Simulation summary

We ran r2SCAN meta-GGA on FeGa2Rh3 (#123) and found that its L* (CIELAB colour) is 77, its a* value is -2, its colour coordinate b* is -4 and its C* value in CIELAB color space is 4.